Computed values

| Crystal | Space group | System | Method | Remark | Result | experiment |
|---|---|---|---|---|---|---|
| Pt-Co-Ni-Al compound PtCo₂NiAl₄ | P4/mmm, #123 | - | SevenNet-l3i5 (machine-learned potential) | - | shear modulus (VRH average) 50.44 GPa; Hill-averaged Young's modulus 138.4 GPa; elastic stiffness coefficient c11 219.3 GPa; elastic stiffness coefficient c12 153.3 GPa; elastic stiffness coefficient c13 164.7 GPa; elastic stiffness coefficient c33 217.8 GPa | - |
| lanthanum lutetium oxide (112̄0) surface | P3m1, #156 | 3.8 Å film | HSE06@PBE | - | ionization potential 5.80 eV | - |
| 4H-gallium selenide | - | sheet, 2 layers | PBE+D3 | - | ionization potential 5.44 eV | GaSe (phase not stated): ionisation energy 5.4 eV |
| Ni₃Cu₃SeS₅ | P3m1, #156 | - | DFT-PBEsol | - | density of states within about 0.4 eV of the Fermi energy 0.536 states/eV per atom; mixing enthalpy with respect to P3m1 CuNiS₂ and P3m1 CuNiSe₂ 14.83 meV atom⁻¹ | - |
| NbVAs4 | Cm | (010) surface, 5.0 Å film | DFT-PBE | - | WF 4.29 eV | - |
| lanthanum yttrium niobium oxide (LaY₂NbO₇) | Cmcm, #63 | - | SevenNet-0 (machine-learned potential) | doubtful: the cell and its end members may not have kept one structure | mixing enthalpy with respect to Cmcm La₃NbO₇ and Cmcm Y₃NbO₇ -25.38 meV atom⁻¹ | - |
| Ta-Nb-Ru compound TaNbRu₂ | P4/mmm, #123 | (110) face, 4.3 Å film | rVV10 | - | WF 4.58 eV | - |
| gold lithium telluride (AuLiTe₄) | P2/c, #13 | (010) face, 8.8 Å film | DFT-PBEsol | - | E_vac − E_CBM 3.65 eV | - |
| cadmium mercury chloride (Cd₂HgCl₆) | C2/m, #12 | sheet, 2 layers | DFT (LDA) | - | E_vac − E_CBM 5.04 eV | - |
| dhcp aluminum | P6₃/mmc, #194 | point defect V(Al)× (site 2 of 2), 48-atom cell, from the pure elements | AM05 | - | formation energy E_f 0.83 eV | - |
| Mn-Pt-Ni compound MnPt₂Ni₉ | P2/m, #10 | - | DFT-PBEsol | - | cell length a 5.053 Å; lattice parameter b 3.568 Å; c-axis lattice parameter 7.992 Å | - |
| Co-Al compound Co₂Al | P3̄m1, #164 | (112̄0) face, 5.9 Å film | DFT-r2SCAN | - | total magnetic moment per atom 0.89 Bohr magnetons per atom | - |
| molybdenum ditelluride | - | point defect Sb(Te) in a sheet, 4.17% Sb | DFT-PBE | doubtful: the cells may be in different spin or electronic states, so their differences needn't come from the stated change | computed largest E_g near the Fermi energy 1.025 eV | - |
| BiSbSTe₂ | Pm, #6 | - | DFT-r2SCAN | doubtful: it includes the strain energy of another functional's geometry | formation energy -0.19 eV atom⁻¹ | - |
| anatase (titanium dioxide) | - | - | BLYP | doubtful: it includes the strain energy of another functional's geometry | formation energy -3.19 eV atom⁻¹ | formation enthalpy -939.7 kJ/mol (anatase, 298 K) |
| Cu₄BrCl₃ | P4̄3m, #215 | - | PBE+SOC | - | bulk modulus B_0 47 GPa | - |
| cobalt nickel silicide (CoNi₂Si₆) | Immm, #71 | (001) face, 17.0 Å film | DFT-PBEsol | - | WF 4.84 eV | - |
| Ga₂In₂SSe₃ | P3m1, #156 | point defect V(Ga)× (site 2 of 2), 32-atom cell, from the pure elements | PBE+D3(BJ) | - | formation energy E_f 2.36 eV | - |
| AlGaNAs (112̄0) surface | R3m, #160 | 5.3 Å film | DFT-PBE | - | ionization potential 4.81 eV | - |
| α-tin selenide | Pnma, #62 | - | rev-vdW-DF2 | doubtful: differences from other cells or methods may come from unequal k-meshes, smearings or other settings | electron effective mass 0.15 m_e | - |
| CaLi2 | I41/amd | - | PBEsol+D3(BJ) | - | density of states within about 0.4 eV of the Fermi energy 0.744 states/eV per atom | - |
| In4TeSe2S | P3m1 | P substituting for Se (site 2 of 2), 25% P | PBE+D3(BJ) | - | cell length a 4.074 Å; c-axis lattice parameter 16.42 Å; avg. dopant–NN distance (3 neighbors) 2.498 Å; volume change per atom -1.092 % | - |
| fluorite-type CoSi2 | Fm-3m | Ni substituting for Co, 1 in 8 | DFT (LDA) | - | density of states within about 0.4 eV of the Fermi energy 0.309 states/eV per atom | - |
| hafnium niobium carbide (Hf₃NbC₄) | R3̄m, #166 | (112̄0) face, 6.5 Å film | PET-OMat-S (machine-learned potential) | - | γ_surf 3.16 J m-2 | - |
| thorium titanate | C2/c, #15 | - | DFT-HSE06 | - | computed largest E_g near the Fermi energy 4.908 eV; computed highest occupied to lowest unoccupied eigenvalue gap 4.908 eV | - |
| beta-antimony tetroxide (100) surface | C2/c, #15 | 8.7 Å film | PBEsol+D3(BJ) | - | γ_surf 1.81 J m-2 | - |
| tantalum tungsten silicide (TaWSi₄) | F222, #22 | - | PET-MAD-S 1.6 (machine-learned potential) | - | Γ-point frequency of the computational cell's topmost phonon branch 431.8 cm-1 | - |
| In₃N₂As | P6₃mc, #186 | point defect As(In)× (next to 4 N), 36-atom cell, from the pure elements | PBE+D4 | doubtful: it includes the strain energy of another functional's geometry | formation energy E_f 2.18 eV | - |
| SrZrO3 | Pnma | F substituting for O (site 2 of 2), 4.17% F | DFT-PBE | - | cell length a 5.881 Å; lattice parameter b 8.301 Å; c-axis lattice parameter 5.828 Å; avg. dopant–NN distance (2 neighbors) 2.278 Å; volume change per atom 0.698 % | - |
| gallium aluminum nitride (GaAlN₂) | P3m1, #156 | (112̄0) face, 9.5 Å film | PBEsol+D3(BJ) | doubtful: it includes the strain energy of another functional's geometry | γ_surf 2.53 J m-2 | - |
| AlIn₃AsP₂Sb | Ima2, #46 | - | DFT-PBE | - | mixing enthalpy with respect to Amm2 In₃AlP₃Sb and Amm2 In₃AlAs₃Sb 2.677 meV atom⁻¹ | - |
| β′-ZnCu (110) surface | - | 18.8 Å film | PBEsol+D3(BJ) | - | computed E_gap 0.00 eV | bulk ZnCu (Pm-3m): band gap 0 eV (metallic, no gap) |